Computed values

| Formula | Space group | Case | Functional | Result |
|---|---|---|---|---|
| monoclinic ordered W0.5Mo0.5S0.5Se1.5 | Cm | - | PBE+D3(BJ) | energy of formation -0.70 eV per atom |
| monoclinic ordered H2Mg0.5Zn0.5O2 | C2/m | substitutional Cu on the Mg site (Cu_Mg), 1-in-4 replacement | PBE+D3(BJ) | lattice constant a 10.74 Å; lattice constant b 3.208 Å; lattice constant c 5.483 Å; mean distance from the doped site to its 6 nearest neighbours 2.133 Å; change in volume per atom -0.363 % |
| BeMg2S2Se | P3m1 | neutral Be vacancy, 24-atom cell | PBEsol+D3(BJ) | calculated widest gap near the Fermi level 2.450 eV; calculated gap between filled and empty levels 0.037 eV |
| monoclinic ordered WAl0.5Ga0.5B | C2 | substitutional Pb on the Al site (Pb_Al), 1-in-5 replacement | PBE | density of states within about 0.4 eV of the Fermi level 0.243 states/eV per atom |
| rhombohedral Hf4CN3 | R-3m | - | optB88-vdW | density of states within about 0.4 eV of the Fermi level 0.239 states/eV per atom |
| tetragonal sodium vanadium oxide (Na3VO4) | I-42m | neutral interstitial H (H_i), +2.4% biaxial strain in the (001) plane, 32-atom supercell | PBEsol+U | calculated widest gap near the Fermi level 2.279 eV; calculated gap between filled and empty levels 1.391 eV |
| hexagonal W3Pd3Si2Ge | P-6 | - | PET-OMat-S (machine-learned potential) | shear modulus (Hill average) 83.09 GPa; Young's modulus (Hill average) 219.8 GPa; highest zone-centre vibration of the computed cell 376.8 cm⁻¹; energy of mixing from WPdGe and WPdSi in the P-62m structure 2.851 meV/atom |
| monoclinic ordered Cd0.5Zn0.125Hg0.375Se | Cm | - | Stillinger-Weber (force field) | bulk modulus 55 GPa |